Formula & Space group & Case & Method & Remark & Result \\
\hline
Zn$_{5}$STe$_{4}$ & Imm2, No. 44 & - & SCAN+rVV10 & doubtful: the cell isn't fully relaxed & hole mass (harmonic mean over directions) 0.355 m_e \\
RuCuAl$_{2}$ & Cmme, No. 67 & - & PET-OMat-S (machine-learned potential) & without LO-TO splitting & top optical phonon 476 cm-1 \\
Ti2GaN & R-3m & at 20 GPa & PET-OMAD-S (machine-learned potential) & - & volume 11.4 Å³/atom \\
InGa$_{2}$PAs$_{2}$ & Imm2, No. 44 & - & DFT (r2SCAN) & - & lattice constant a 4.044 Å; lattice constant b 4.059 Å; lattice constant c 17.32 Å; density 5.082 g/cm³; mean distance to the nearest neighbour 2.454 Å \\
W3NbC2Si2 & P3m1 & - & DFT (PBEsol) & - & energy of formation -0.17 eV/atom \\
Ti2Sn3S10 & P-3m1 & - & vdW-DF3-opt1 & - & volume 21.1 Å³/atom \\
ScInN2 & P3m1 & at 4 GPa & DFT (r2SCAN) & - & volume 14.6 Å³/atom \\
TiTa$_{2}$C$_{3}$ & Immm, No. 71 & - & DFT (LDA) & - & energy of formation -0.81 eV/atom \\
NiCu$_{2}$In & P4/mmm, No. 123 & - & DFT (r2SCAN) & - & elastic Debye temperature 327.3 K \\
Ga$_{2}$BP$_{3}$ & Cmc2$_{1}$, No. 36 & - & hybrid DFT (HSE06) & - & computed band gap 1.87 eV \\
NaGaGeSe4 & I-4 & - & PET-OMAD-S (machine-learned potential) & - & shear modulus (Hill average) 6.62 GPa; Young's modulus (Hill average) 17.87 GPa; elastic constant C11 37.29 GPa; elastic constant C12 11.90 GPa; elastic constant C13 15.72 GPa; elastic constant C33 21.31 GPa \\
Sr$_{4}$GeSe$_{5}$ & I4, No. 79 & - & DFT (LDA) & - & volume 27.8 Å³/atom \\
BeAg2GeS4 & I-4 & under +1.12% shear between [110] and [001] & r2SCAN+D3(BJ)-ATM & - & computed smallest direct gap 1.962 eV \\
MgMoRh$_{2}$ & Cmmm, No. 65 & - & DFT (r2SCAN) & - & volume 14.7 Å³/atom \\
RbAlAsH & P3m1 & - & optPBE-vdW & - & energy of formation -0.55 eV/atom \\
ZrVGe & P4/nmm, No. 129 & - & DFT (r2SCAN) & - & lattice constant a 3.714 Å; lattice constant c 7.328 Å; density 7.057 g/cm³; mean distance to the nearest neighbour 2.646 Å; mean distance from Zr to its 5 nearest neighbours 2.781 Å \\
Cu$_{2}$HgSnS$_{4}$ & I$\bar{4}$2m, No. 121 & biaxially strained by -1.5% in the (001) plane & r2SCAN+SOC & - & energy relative to the unstrained cell 2.194 meV/atom; mean in-plane stress, positive in tension -1.114 GPa \\
In$_{4}$GaP$_{4}$Sb & Imm2, No. 44 & - & DFT (r2SCAN) & doubtful & hole mass (harmonic mean over directions) 0.134 m_e \\
B$_{6}$P$_{2}$AsSb$_{3}$ & P3m1, No. 156 & - & hybrid DFT (HSE06) & - & computed band gap 0.67 eV \\
Al4TeSeS2 & R3m & - & HSE06+D3(BJ) & - & lowest optical phonon at the zone centre (negative if imaginary) 26.32 cm⁻¹ \\
Al$_{4}$ZnGa & P4/mmm, No. 123 & lattice fixed to that of Mg$_{4}$ZnGa & DFT (r2SCAN) & - & density of states within about 0.2 eV of the Fermi level 0.432 states/eV per atom; Drude plasma energy (mean over directions) 11.05 eV; Drude plasma energy (in the basal plane) 11.24 eV; Drude plasma energy (along c) 10.68 eV; resistivity times mean free path, ρλ (mean over directions) 6.154 10⁻¹⁶ Ω m²; resistivity times mean free path, ρλ (in the basal plane) 6.034 10⁻¹⁶ Ω m² \\
Sn$_{3}$GeO$_{8}$ & Immm, No. 71 & - & DD-RSH-CAM & - & computed band gap 4.32 eV \\
LaTi$_{2}$Ni & P4/mmm, No. 123 & - & DFT (PBEsol) & - & density of states within about 0.2 eV of the Fermi level 1.274 states/eV per atom; shear modulus (Hill average) 36.71 GPa; Young's modulus (Hill average) 95.91 GPa; elastic constant C11 134.3 GPa; elastic constant C12 75.88 GPa; elastic constant C13 51.30 GPa \\
RbCdYBr$_{5}$Cl & P1, No. 1 & - & DFT (r2SCAN) & - & volume 37.1 Å³/atom \\